1. InAuSb2 (P3m1), (11-20) surface, 8.6 Å film: GGA-PBE (remark: doubtful) density of states within about 0.2 eV of the Fermi energy 0.102 states/eV per atom
2. Pd (Fm-3m): GGA-PBEsol density of states within about 0.2 eV of the Fermi energy 2.116 states/eV per atom, average Fermi velocity 2.981 10⁵ m/s
3. hcp Zn (P63/mmc): r²SCAN density of states within about 0.2 eV of the Fermi energy 0.170 states/eV per atom, average Fermi velocity 15.24 10⁵ m/s
4. HfWTe8 (P422, #89): PW91 density of states within about 0.2 eV of the Fermi energy 0.277 states/eV per atom
5. ZrAl3, (100) film, thickness ~8 Å, Ir replacing the outermost Al atoms: r²SCAN+rVV10 density of states within about 0.2 eV of the Fermi energy 0.647 states/eV per atom
6. CrFeCoZn (F-43m): DFT-LDA density of states within about 0.2 eV of the Fermi energy 1.502 states/eV per atom, average Fermi velocity 1.063 10⁵ m/s, degree of spin polarisation around EF 33.44 %, maximum site-projected spin moment 2.536 Bohr magnetons
7. (11-20)-oriented MoSiC2 surface (P3m1, #156), film 9.3 angstroms in thickness: DFT-LDA density of states within about 0.2 eV of the Fermi energy 0.384 states/eV per atom
8. TiBr3 (R-3, #148), sheet, 1 monolayer: DFT-LDA density of states within about 0.2 eV of the Fermi energy 0.752 states/eV per atom, degree of spin polarisation around EF 99.91 %, maximum site-projected spin moment 1.059 Bohr magnetons
9. WN, (11-20) film, thickness ~7 Å, Cr replacing the outermost W atoms: revPBE density of states within about 0.2 eV of the Fermi energy 0.368 states/eV per atom, degree of spin polarisation around EF 59.87 %, maximum site-projected spin moment 2.273 Bohr magnetons
10. 1T-TiSe2 (P-3m1, #164): GGA-PBEsol density of states within about 0.2 eV of the Fermi energy 0.313 states/eV per atom, average Fermi velocity 4.296 10⁵ m/s
11. (001)-oriented C54-TiSi2 surface, film 10.6 angstroms in thickness: PW91 density of states within about 0.2 eV of the Fermi energy 0.563 states/eV per atom
12. AlCu (R-3m, #166): GGA-PBE density of states within about 0.2 eV of the Fermi energy 0.333 states/eV per atom
13. PtCuAl3 (P3m1), (11-20) surface, 8.5 Å film: DFT-LDA density of states within about 0.2 eV of the Fermi energy 0.292 states/eV per atom
14. Fe4Co (C2/m, #12): GGA-PBEsol (remark: doubtful) density of states within about 0.2 eV of the Fermi energy 0.789 states/eV per atom
15. (110)-oriented TiMoRe2 surface (Fm-3m, #225), film 6.6 angstroms in thickness: r²SCAN+SOC density of states within about 0.2 eV of the Fermi energy 1.044 states/eV per atom
16. (001)-oriented ZrRuP surface (Pnma, #62), film 7.3 angstroms in thickness: GGA-PBEsol density of states within about 0.2 eV of the Fermi energy 0.891 states/eV per atom
17. MgNSe3 (R-3, #148): PBEsol+D3(BJ) density of states within about 0.2 eV of the Fermi energy 0.166 states/eV per atom
18. (001)-oriented TiCu2 surface (Cmcm, #63), film 10.9 angstroms in thickness: WC density of states within about 0.2 eV of the Fermi energy 0.702 states/eV per atom
19. (100)-oriented YPt2Si2 surface (P4/nmm, #129), film 4.2 angstroms in thickness: rev-vdW-DF2 density of states within about 0.2 eV of the Fermi energy 0.572 states/eV per atom
20. FeCo2, (0001) film, ~12 Å slab cut parallel to {111} of the cubic parent structure, with Pd occupying the outermost Co sites: GGA-PBEsol density of states within about 0.2 eV of the Fermi energy 0.886 states/eV per atom, degree of spin polarisation around EF -48.68 %, maximum site-projected spin moment 2.614 Bohr magnetons
21. Fe3CoPtNi (Amm2, #38): GGA-PBE density of states within about 0.2 eV of the Fermi energy 0.899 states/eV per atom, degree of spin polarisation around EF -58.96 %, maximum site-projected spin moment 2.810 Bohr magnetons
22. AgAl3 (C2/m): GGA-PBE density of states within about 0.2 eV of the Fermi energy 0.315 states/eV per atom
23. TiRh (R-3m): GGA-PBEsol density of states within about 0.2 eV of the Fermi energy 0.981 states/eV per atom, average Fermi velocity 4.293 10⁵ m/s
24. (111)-oriented Ni surface (Fm-3m, #225), film 18.0 angstroms in thickness: GGA-PBEsol density of states within about 0.2 eV of the Fermi energy 1.714 states/eV per atom, degree of spin polarisation around EF -80.03 %, maximum site-projected spin moment 0.648 Bohr magnetons